Computed values

Q: What does HSE06 on r²SCAN geometries (VASP) give for In-site Tl at the (111) ISF in AsIn in F$\bar{4}$3m, cubic (charge q = 0, vs. the same site in the bulk crystal) (remark: not checked against measurements)?
A: The site energy at 0.4 Å from the fault center toward the cation face (hexagonal stacking) is 0.008 eV and the segregation energy E$_{seg}$ (negative if favourable) in locally hexagonal stacking, 3.1 Å from the fault centre on the anion-face side is 0.000 eV.